DFT results

compound  space group  system  theory  result
CsPb2F5  I4/mmm, no. 139  +1.6% axial strain in the [100] direction  DD-r2SCANH  computed smallest direct gap 6.433 eV
Pb3CdS2Se2  R3m, no. 160  shear strain of +3.6% between the [11-20] and [1-100] directions  HSE06  computed smallest direct gap 1.088 eV; strain energy 1.539 meV per atom; τ_shear 0.391 GPa